First-principles data

crystal & symmetry & system & functional & result \\
\hline
Ga$_2$CdO$_4$ & R3m, no. 160 & sheared by +1.5% between the [1$\bar{1}$00] and [0001] axes & MACE-MPA-0 (machine-learned potential) & energy difference ΔE with respect to the unstrained lattice 0.217 meV per atom; τ 0.373 GPa \\
ordered In$_{0.625}$Ga$_{0.375}$Te & C2, no. 5 & sheared by +2.25% between the [100] and [010] axes & PBEsol & energy difference ΔE with respect to the unstrained lattice 0.835 meV per atom; τ 0.404 GPa \\
Na3ClI2 & P-3m1 & -1.5% biaxial strain in the (0001) plane & LDA & energy difference ΔE with respect to the unstrained lattice 1.481 meV per atom; mean biaxial stress (tension positive) -0.594 GPa \\
Sb2Se2Te & - & sheet, -1.5% biaxial strain in its plane & SevenNet-0 (machine-learned potential) & energy difference ΔE with respect to the unstrained lattice 2.346 meV per atom; average in-plane stress σ$_{2D}$ (+ tensile, − compressive) -0.834 N/m \\